($\bar{1}$11)-oriented monoclinic HfO$_2$ after surface hydroxylation (2.3 × 10¹⁴ terminal and 2.3 × 10¹⁴ bridging OH groups/cm²), surface Hf atom (bonded to 6 O, and to O of the adsorbate; 1.6 Å below the adsorbate-free surface's top heavy atom; one of 2 alike) beside the adsorbed product of the step O-Ti(OiPr)3* + H2O → O-Ti(OH)(OiPr)2* + iPrOH (earlier: Ti(OiPr)4 binds at O-H and loses OiPr as iPrOH), areal coverage of 0.76 per square nanometer / PBEsol ΔSCF on r2SCAN+rVV10 geometries (remark: its lab check passed, but had no case like this; its calibration, in a metal, may not carry over; the product may have lower forms; less sure for a transition metal in a compound) / Hf 4f7/2 core ionization energy (relative to the vacuum level of the surface with no adsorbate, calibrated using one experimental peak) 21.09 eV